Computed values

We ran N12 on Ca2MnRh3 (space group R-3m) and found that its magnetic moment is 0.00 μB/atom.
When Zr3Pd5 (space group P4/mmm) (+2.25% uniaxial strain along [110], other dimensions held) is calculated with GGA-PBEsol, the density of states within about 0.2 eV of the Fermi level is 0.543 states/eV per atom, the energy relative to the unstrained cell is 7.089 meV/atom and the uniaxial stress, positive in tension is 5.782 GPa.
When MgCdAgInS4 (space group Cm) is calculated with TPSS, the onset of strong absorption (10 per μm) is 2.961 eV, the reflectance at 589 nm is 19.55 %, the refractive index at 589 nm is 2.561, the extinction coefficient at 589 nm is 0.229, the refractive index at 193 nm is 2.284 and the extinction coefficient at 193 nm is 1.373.
When alpha-Na2UO4 (+1.5% shear strain between [010] and [100]) is calculated with GGA-PBEsol, the static dielectric constant is 10.8.
When Ni4V2Ge5 (space group Ibam) is calculated with HSE, the density of states within about 0.4 eV of the Fermi level is 0.419 states/eV per atom.
When Ti3W3C4 (space group P3m1) is calculated with GGA-PBEsol, the formation energy is -0.25 eV/atom.
When Fe4Co6NiPd5 (space group P-1) is calculated with EAM (force field) (remark: doubtful: this method may have relaxed the cell to another structure than the given one), the volume is 12.5 Å³/atom.
When C2H6N4Se2 (space group P2_1/c) is calculated with PBEsol+D3(BJ), the computed smallest direct gap is 1.363 eV.
We ran vdW-DF2 on Zr8Co3Cu (space group C222) (+0.5% biaxial strain in the (010) plane) and found that its density of states within about 0.4 eV of the Fermi level is 1.362 states/eV per atom, its energy relative to the unstrained cell is 0.192 meV/atom and its mean in-plane stress, positive in tension is 0.411 GPa.
When WAs (space group Cmcm) (+3% biaxial strain in the (001) plane) is calculated with GGA-PBEsol, the density of states within about 0.4 eV of the Fermi level is 0.604 states/eV per atom, the energy relative to the unstrained cell is 19.96 meV/atom and the mean in-plane stress, positive in tension is 3.740 GPa.
When ZrSe2 (space group R-3m) is calculated with r²SCAN+D3(BJ), the density is 5.260 g/cm³, the mean distance to the nearest neighbour is 2.690 Å, the lattice constant a is 3.789 Å, the lattice constant c is 18.98 Å and the mean distance from the Zr site to its 6 nearest neighbours is 2.690 Å. When ZrSe2 (hexagonal, P-3m1) is measured, the density is 5.48 g/cm³.
We ran BEEF-vdW on Y2Ni2In (space group Immm) and found that its volume is 20.5 Å³/atom.
When W2SSe3 (space group Pmm2) is calculated with rVV10, the formation energy is -0.57 eV/atom.
We ran r²SCAN on Mg2SiGeO6 (space group P1) (+1.5% uniaxial strain along [001]) (remark: doubtful) and found that its hole mass (harmonic mean over directions) is 1.696 m_e.
When ZnHg2SSe2 (space group P3m1) is calculated with r²SCAN+D3(BJ), the density of states within about 0.2 eV of the Fermi level is 0.406 states/eV per atom.
When AuGaTeSe (space group P4mm) (on the lattice of AuInTeSe) is calculated with GGA-PBEsol, the mean distance to the nearest neighbour is 2.712 Å and the mean distance from the Ga site to its 6 nearest neighbours is 2.888 Å.